Calculations on orthorhombic Cd2LaRh in Cmcm (uniaxial strain ∥ [010]: +1%) with TM yield a density of states within about 0.2 eV of the Fermi energy of 0.573 states/eV per atom.
With HSE06, we obtain for BS in P63mc a density of states within about 0.2 eV of the Fermi energy of 0.256 states/eV per atom.
With r²SCAN, we obtain for tetragonal Hf2ReRh in P4/mmm (using the Hf2MnRh cell parameters) a density of states within about 0.2 eV of the Fermi energy of 0.273 states/eV per atom, a Fermi-surface average of vF of 4.860 10⁵ m/s, a Hill shear modulus of 110.2 GPa, a polycrystalline Young's modulus (Hill) of 290.4 GPa, an elastic stiffness c11 of 444.2 GPa and an elastic stiffness c12 of 192.0 GPa.
Calculations on tetragonal V3Cr5 in P4/mmm with BEEF-vdW yield a density of states within about 0.2 eV of the Fermi energy of 0.652 states/eV per atom.
With MS2, we obtain for D019 MoIr3 (biaxially strained by -1.5% in the (0001) plane, cell otherwise fixed) (remark: doubtful: the average over energy may be far from the value at the Fermi level itself, and can even change the other way) a density of states within about 0.2 eV of the Fermi energy of 0.555 states/eV per atom.
With r²SCAN, we obtain for cubic ZrCo3 in Pm-3m (using the ZrIr3 cell parameters) a density of states within about 0.2 eV of the Fermi energy of 0.625 states/eV per atom, a Fermi-surface average of vF of 2.382 10⁵ m/s, a spin polarization near the Fermi level of -57.21 %, an elastic stiffness c11 of -11.46 GPa, an elastic stiffness c12 of 37.44 GPa and an elastic stiffness c44 of 32.18 GPa.
With HSEsol, we obtain for La3LuBiSb3 in Amm2 a density of states within about 0.2 eV of the Fermi energy of 0.080 states/eV per atom.
With HSE06, we obtain for tetragonal Ir8Si in I4/mmm a density of states within about 0.2 eV of the Fermi energy of 0.790 states/eV per atom.